TlCu16B15S32 (space group P-4) by B3LYP → magnetic moment 0.00 μB/atom
trigonal potassium tellurate(IV) (space group P$\bar{3}$) by r²SCAN+rVV10 → magnetic moment 0.00 μB/atom
hexagonal ordered Ta$_{0.5}$Nb$_{0.5}$N (space group P$\bar{6}$m2) by r²SCAN → magnetic moment 0.00 μB/atom
Ac3Te2Se2 (space group I213) by r²SCAN+rVV10 → magnetic moment 0.00 μB/atom
monoclinic K$_3$SbO$_4$ (space group P2/c) by r²SCAN → magnetic moment 0.00 μB/atom
Mg2PaN3 (space group C2/m) by r²SCAN → magnetic moment 0.00 μB/atom
tetragonal Mn$_2$HfN (space group P4/nmm) by r²SCAN → magnetic moment 0.00 μB/atom
orthorhombic Ga$_4$La$_3$Na (space group Pmmn) by r²SCAN+rVV10 → magnetic moment 0.00 μB/atom
cubic HfPbSrGeO$_6$ (space group F$\bar{4}$3m) by r²SCAN → magnetic moment 0.00 μB/atom
CsAlSi (space group P4/nmm) by r²SCAN → magnetic moment 0.00 μB/atom
monoclinic AlPt$_3$Pd$_3$MgNaSi$_3$ (space group Cm) by r²SCAN → magnetic moment 0.00 μB/atom
triclinic RuSnAu$_7$Sb$_7$F$_{48}$ (space group P1) by r²SCAN+rVV10 (remark: the magnetic order is undecided) → magnetic moment 0.06 μB/atom
monoclinic magnesium metavanadate (space group C2/m) by HSE06 → magnetic moment 0.00 μB/atom
hexagonal barium monoselenide (space group P6$_3$/mmc) by HSE06 → magnetic moment 0.00 μB/atom
monoclinic Nb$_3$TiS$_6$ (space group Pm) by r²SCAN+rVV10 (remark: the magnetic order is undecided) → magnetic moment 0.00 μB/atom
ThMo2O8 (space group P21/c) by r²SCAN → magnetic moment 0.00 μB/atom
trigonal Zn$_2$BaAs$_2$ (space group P$\bar{3}$m1) by r²SCAN → magnetic moment 0.00 μB/atom
ScHf5N8 (space group C2/m) by r²SCAN → magnetic moment 0.00 μB/atom
Hf4ReOs3 (space group Im-3m) by BEEF-vdW → magnetic moment 0.00 μB/atom
Zr2TaC2Sb2 (space group R-3m) by r²SCAN → magnetic moment 0.00 μB/atom
orthorhombic Zn$_2$O$_2$H$_2$ (space group Pmn2$_1$) by r²SCANh → magnetic moment 0.00 μB/atom
rhombohedral NbHf$_2$LaC$_2$N$_2$ (space group R$\bar{3}$m) by r²SCAN → magnetic moment 0.00 μB/atom
triclinic Ca$_{15}$GeSi$_{16}$N$_{32}$ (space group P1) by r²SCAN+rVV10 → magnetic moment 0.00 μB/atom
chalcopyrite SnBeP$_2$ by r²SCAN+rVV10 → magnetic moment 0.00 μB/atom